Simulation summary

Compound; Case; Method; Remark; Result
clean Si(100)-p(2×2) surface with asymmetric dimers; "surface Si atom (bonded to 3 Si, and to Al of the adsorbate; 0.4 Å below the adsorbate-free surface's top heavy atom) beside intact adsorbed AlCl3, coverage 0.85 per nm²"; HSE06 ΔSCF on r²SCAN+rVV10 geometries; its lab check passed, but had no case like this; "silicon 2p3/2 ionisation energy referred to the adsorbate-free surface's vacuum level after calibration against a single measured line 104.23 eV; Si 2p3/2 binding energy shift relative to the substrate peak -0.06 eV"
pristine (0001) facet of β-phase Si3N4; "surface Si atom (bonded to 3 N, and to O of the adsorbate; 0.6 Å below the adsorbate-free surface's top heavy atom) beside adsorbed atomic O, coverage 0.67 per nm²"; r²SCAN ΔSCF on r²SCAN+rVV10 geometries; "its lab check passed, but had no case like this; the surface is metastable, as it has a lower form; a bond of the surface opens"; "silicon 2p3/2 ionisation energy referred to the adsorbate-free surface's vacuum level after calibration against a single measured line 108.22 eV; Si 2p3/2 binding energy shift relative to the substrate peak 1.41 eV; Si 2p3/2 XPS shift due to initial-state effects, measured from the substrate's own peak 1.47 eV; final-state contribution to the Si 2p3/2 core-level shift relative to the substrate peak -0.06 eV"
clean NiSi(010) surface (indexed in Pnma with b as the shortest axis); "Si atom (in SiH2; bonded to 2 H, and to 2 Si and Ni of the surface) of reacted SiH3 (split into SiH2 (on Ni and Si) and H (on Si)), coverage 0.89 per nm²"; RPBE ΔSCF on r²SCAN+rVV10 geometries; "its lab check passed, but had no case like this; the thin slab distorts; the surface is metastable, as it has a lower form; other products may be lower"; "Si 2p3/2 core-level binding energy (CLBE, Fermi-level reference, aligned to one measured peak) 99.50 eV; Si 2p3/2 binding energy shift relative to the substrate peak -0.17 eV"
a-SiO2 (4.1 OH/nm²); "Si atom (in Cl3Si2; bonded to 3 Cl and Si) of the adsorbed product of the step O-H* + (O)2Si(SiCl3)Cl* → (O)3Si(SiCl3)* + HCl (earlier: Si2Cl6 binds at O-H and loses Cl as HCl, then the grafted group loses Cl as HCl to another O-H; SiCl3 = trichlorosilyl), coverage 0.69 per nm²"; r²SCAN ΔSCF on r²SCAN+rVV10 geometries; "its lab check passed, but had no case like this; one small patch, and a learned potential made the glass; the surface is metastable, as it has a lower form; the product may have lower forms"; "silicon 2p3/2 ionisation energy referred to the adsorbate-free surface's vacuum level after calibration against a single measured line 108.56 eV; Si 2p3/2 binding energy shift relative to the substrate peak -0.30 eV; Si 2p3/2 XPS shift due to initial-state effects, measured from the substrate's own peak 0.26 eV; final-state contribution to the Si 2p3/2 core-level shift relative to the substrate peak -0.56 eV"
Si-terminated bare CoSi2(111) surface (outermost trilayer Si-Co-Si); "surface Si atom (bonded to 3 Co and 3 Si, and to C of the adsorbate; level with the adsorbate-free surface's top heavy atom) beside reacted ZnMe2 (split into CH3Zn (on Co) and CH3 (on Si)), coverage 0.91 per nm²"; RPBE ΔSCF on r²SCAN+rVV10 geometries; "its lab check passed, but had no case like this; other products may be lower"; "Si 2p3/2 core-level binding energy (CLBE, Fermi-level reference, aligned to one measured peak) 99.07 eV; Si 2p3/2 binding energy shift relative to the substrate peak -0.43 eV"
bare C54-TiSi2(001); "surface Si atom (bonded to Si and 4 Ti, and to O and Mo of the adsorbate; 0.1 Å below the adsorbate-free surface's top heavy atom) beside intact adsorbed MoO2Cl2, coverage 0.64 per nm²"; PBEsol ΔSCF on r²SCAN+rVV10 geometries; "its lab check passed, but had no case like this; the thin slab distorts; the surface is metastable, as it has a lower form; partly dissociated, with a bond stretched by over 18%; at best metastable, as a reacted form is lower"; "Si 2p3/2 core-level binding energy (CLBE, Fermi-level reference, aligned to one measured peak) 99.64 eV; Si 2p3/2 binding energy shift relative to the substrate peak 0.48 eV"
Mo(110) (clean surface); "Si atom (in ClSi; bonded to Cl, and to 4 Mo of the surface) of reacted SiCl4 (split into ClSi (on Mo) and 3 × Cl (on Mo)), coverage 0.89 per nm²"; r²SCAN ΔSCF on r²SCAN+rVV10 geometries; "its lab check passed, but had no case like this; other products may be lower"; Si 2p3/2 core-level binding energy (CLBE, Fermi-level reference, aligned to one measured peak) 99.11 eV
Si-terminated (0001) surface of 4H-SiC with one hydrogen atom adsorbed on each terminal Si; "surface Si atom (bonded to 3 C, and to O of the adsorbate; 0.1 Å below the adsorbate-free surface's top heavy atom) beside reacted RuO4 (split into ORu (on C and Si) and 3 × OH (with H from the slab, on Si)), coverage 1.02 per nm²"; r²SCAN ΔSCF on r²SCAN+rVV10 geometries; "its lab check passed, but had no case like this; other products may be lower"; "silicon 2p3/2 ionisation energy referred to the adsorbate-free surface's vacuum level after calibration against a single measured line 106.23 eV; Si 2p3/2 binding energy shift relative to the substrate peak 0.60 eV; Si 2p3/2 XPS shift due to initial-state effects, measured from the substrate's own peak 0.30 eV; final-state contribution to the Si 2p3/2 core-level shift relative to the substrate peak 0.30 eV"